Calculated properties

amorphous InGaO_x (In/Ga = 1/5), Ga atom (neighbours O at 1.82, 1.83, 1.83 and 1.84 Å; nearest metal Ga at 2.83 Å; 2.02 Å from the defect) at an O vacancy (charge +2; the missing O was bonded to 3 Ga; nearest metals Ga at 2.0 Å, Ga at 2.0 Å, Ga at 2.3 Å, Ga at 2.8 Å and Ga at 3.0 Å); HSE06 ΔSCF on r2SCAN geometries (remark: not checked against measurements; a learned potential made the glass; without the cell's charged background, about 0.2 eV higher per unit of positive charge); Ga 2p binding energy relative to the average for gallium in the defect-free film: 0.39 eV
glassy Ga2O3, Ga atom (neighbours O at 1.83, 1.84 and 1.87 Å; H at 1.53 Å; nearest metal Ga at 3.01 Å; 1.53 Å from the defect) at interstitial H (charge -1; as H on metal; nearest metals Ga at 1.5 Å, Ga at 2.6 Å, Ga at 2.6 Å, Ga at 2.7 Å and Ga at 3.4 Å); HSE06 ΔSCF on r2SCAN geometries (remark: not checked against measurements; a learned potential made the glass; usually not the lowest form at this charge; without the cell's charged background, about 0.2 eV higher per unit of positive charge); Ga 2p binding energy relative to the average for gallium in the defect-free film: -0.68 eV
pseudomorphic Al0.25Ga0.75N/GaN(0001), Ga atom (bonded to 3 N at 1.97 to 2.08 Å and 1 Ga at 2.67 Å; 1.8 Å from the defect's centre; 3.5 Å into the GaN from the interface at the Ga face (0001) of GaN) at an N vacancy (charge -1; 4.2 Å into the GaN from the interface at the Ga face (0001) of GaN) in a stack; r2SCAN ΔSCF on HSE06 geometries (remark: atoms' shifts narrowly missed their lab check; one small model of the interface; the alloy is an ordered stand-in); Ga 2p binding energy shift with respect to the same atom without the defect: -0.85 eV
a-In–Ga–Zn–O with cation ratio In:Ga:Zn = 1:4:1, Ga atom (neighbours O at 1.87, 1.88 and 1.90 Å; H at 1.55 Å; nearest metal Zn at 2.83 Å; 1.55 Å from the defect) at an O vacancy holding two H (charge 0; as two H on metals; the missing O was bonded to 3 Ga; nearest metals Ga at 2.1 Å, Ga at 2.3 Å, Ga at 2.9 Å, Zn at 3.0 Å and Ga at 3.2 Å); HSE06 ΔSCF on r2SCAN geometries (remark: not checked against measurements; a learned potential made the glass; includes a lasting rearrangement of the glass); Ga 2p binding energy relative to the average for gallium in the defect-free film: -0.18 eV
amorphous InGaO_x (In/Ga = 1/2), metal with a share of the trapped electrons at an O vacancy (charge 0); r2SCAN ΔSCF (remark: not checked against measurements; a learned potential made the glass; some sites may ionize in a larger cell; some sites include a lasting rearrangement of the glass); ΔEB(Ga 2p) relative to the Ga average in the defect-free film (mean of 38 sites where the atom is Ga): -0.38 eV; lowest Ga 2p binding energy shift among 38 Ga sites with respect to the Ga average in the defect-free film: -1.08 eV; ΔBE(Ga 2p) relative to the Ga mean in the defect-free film (max of 38 Ga sites): 0.15 eV; Ga 2p binding energy shift scatter (1σ, 38 sites where the selected atom is Ga): 0.27 eV; ΔEB(Ga 2p) relative to the Ga average in the defect-free film (mean of the 32 sites coordinated to 3 O): -0.38 eV; ΔEB(Ga 2p) relative to the Ga average in the defect-free film (mean of the 6 sites coordinated to 4 O): -0.38 eV
amorphous GaZnO_x (Ga/Zn = 5/1), Ga atom (neighbours O at 1.87, 1.93, 1.98 and 2.10 Å; H at 1.54 Å; nearest metal Ga at 2.89 Å; 1.54 Å from the defect) at an O vacancy holding one H (charge -1; as H on metal; the missing O was bonded to 3 Ga; nearest metals Ga at 1.6 Å, Ga at 1.7 Å, Ga at 2.2 Å, Ga at 3.2 Å and Ga at 3.3 Å); LAK ΔSCF on r2SCAN geometries (remark: not checked against measurements; a learned potential made the glass; metals trap two of the electrons; without the cell's charged background, about 0.2 eV higher per unit of positive charge); Ga 2p binding energy relative to the average for gallium in the defect-free film: -0.10 eV
amorphous Ga-Zn oxide (Ga:Zn = 2:1), Ga atom (with a share of the trapped electrons; neighbours O at 1.85, 1.92 and 2.05 Å; nearest metal Zn at 2.43 Å; 1.71 Å from the defect) at an O vacancy (charge 0; the missing O was bonded to 2 Ga and 1 Zn; nearest metals Ga at 1.7 Å, Zn at 1.7 Å, Ga at 2.4 Å, Ga at 3.2 Å and Ga at 3.5 Å); HSE06 ΔSCF on r2SCAN geometries (remark: not checked against measurements; a learned potential made the glass); Ga 2p binding energy relative to the average for gallium in the defect-free film: -0.57 eV
amorphous Ga-Zn oxide (Ga:Zn = 1:1), Ga atom (neighbours O at 1.82, 1.85 and 1.86 Å; H at 1.65 Å; nearest metal Zn at 3.03 Å; 1.65 Å from the defect) at an O vacancy holding one H (charge +1; as H on metal; the missing O was bonded to 2 Ga and 1 Zn; nearest metals Zn at 1.9 Å, Ga at 2.0 Å, Ga at 3.1 Å, Zn at 3.3 Å and Zn at 3.5 Å); r2SCAN ΔSCF (remark: not checked against measurements; a learned potential made the glass; without the cell's charged background, about 0.2 eV higher per unit of positive charge); Ga 2p binding energy relative to the average for gallium in the defect-free film: 0.09 eV
amorphous InGaO_x (In/Ga = 2/1), Ga atom (neighbours O at 1.83, 1.86, 2.08 and 2.11 Å; H at 1.54 Å; nearest metal In at 3.20 Å; 1.54 Å from the defect) at an O vacancy holding two H (charge 0; as two H on metals; the missing O was bonded to 1 In and 2 Ga; nearest metals Ga at 1.9 Å, Ga at 2.0 Å, In at 2.5 Å, In at 3.1 Å and In at 3.3 Å); r2SCAN ΔSCF (remark: not checked against measurements; a learned potential made the glass); Ga 2p binding energy relative to the average for gallium in the defect-free film: -0.36 eV
amorphous InGaZnO4 capped with amorphous Al2O3, Ga atom (bonded to 5 O at 1.86 to 2.00 Å; 2.7 Å from the defect's centre; 0.8 Å into the amorphous InGaZnO4 from the interface) at an O vacancy with added S (charge +6; 2.3 Å into the amorphous InGaZnO4 from the interface) in a stack; HSE06 ΔSCF (remark: atoms' shifts narrowly missed their lab check; one small model of the interface; includes a wider rearrangement of the stack; an unsure alignment; atoms move off their sites; the passivant doesn't stay bonded at the defect); Ga 2p BE shift (reference: mean peak position inside the amorphous InGaZnO4, defect absent): 1.13 eV